First-principles data

CsCaNpCl6 (P-31c) by r²SCAN+rVV10 → sizes of spin moments (with spin-orbit coupling, Np) 3.55 μB, net spin moment (with spin-orbit coupling) 3.87 μB per formula unit
NiInTe2 (I-42d) by r²SCAN+rVV10 → sizes of spin moments (with spin-orbit coupling, Ni) 0.58 μB, net spin moment (with spin-orbit coupling) 0.79 μB per formula unit
PuReB4 (Pbam) by r²SCAN → sizes of spin moments (with spin-orbit coupling, Pu) 4.02 μB
MnPt5 (P-62m) by r²SCAN → sizes of spin moments (with spin-orbit coupling, Mn) 4.10 μB
BaLaBi (I4/mmm) by r²SCAN+rVV10 → sizes of spin moments (with spin-orbit coupling, La) 0.42 μB, net spin moment (with spin-orbit coupling) 0.82 μB per formula unit
MnRh5Ir2 (I4/mmm) by r²SCAN → sizes of spin moments (with spin-orbit coupling, Mn) 3.75 μB, sizes of spin moments (with spin-orbit coupling, Ir) 0.19 μB, net spin moment (with spin-orbit coupling) 3.08 μB per formula unit
Cs2FeI4 (P21/m) by r²SCAN+U+rVV10 → sizes of spin moments (with spin-orbit coupling, Fe) 3.57 μB
LiPb2OsO6 (P21/c) by r²SCAN → sizes of spin moments (with spin-orbit coupling, Os) 0.45 μB, net spin moment (with spin-orbit coupling) 0.89 μB per formula unit